Calculated properties

[r2SCAN] D019 ZrNi3(0001) surface, spin polarisation off: surface energy γ = 2.18 J/m^2
[VASP (PBE)] 10 µm of 4H-C, doped to 1e16 cm⁻³: breakdown voltage (BV) = 2120 V, electron drift velocity v_n at electrical breakdown = 1.36 10⁷ cm/s
[r2SCAN] hexagonal Ba1 Cu4 La1 (P6/mmm, hexagonal): volume = 22.5 Å³ per atom
[VASP (PBEsol with hybrid band edges)] ZnSe with 42% ZnS, doped with 10^15.6 cm⁻³ N, grown at 1000 °C with anion share 0.22 and 10^0 bar of hydrogen, annealed at 450 °C (remark: hydrogen from H2 or its compound with the anion, whichever gives it the lower chemical potential): log10 of the hole concentration in cm⁻³ = 14.05, decimal logarithm of the compensation charge density in cm⁻³ = 14.86, supersaturation of the dopant = -0.771 eV
[r2SCAN+rVV10] tetragonal Sb1 Sc1 Sr1 (P4/nmm, tetragonal): formation enthalpy = -0.96 eV/atom
[r2SCAN+rVV10] orthorhombic Ba1 Pt1 Zn1(101) surface (Pnma, orthorhombic): surface energy γ = 0.61 J/m^2
[RPBE] tetragonal Ni2 Pt2 Rh1(001) surface (I4mm, tetragonal): adsorption energy of intact N2 (RPBE) = -0.23 eV
[r2SCAN] monoclinic Na1 Ni3 O6 (C2/m, monoclinic), neutral O-site vacancy (VO), O-rich limit: defect formation enthalpy ΔH_f = 1.63 eV